{"formula": "ordered SrAuAs0.5P0.5", "sg": "Amm2, no. 38", "xc": "PBEsol", "energy of mixing from SrAuP and SrAuAs in the Cmc21 structure [meV/atom]": 1.491}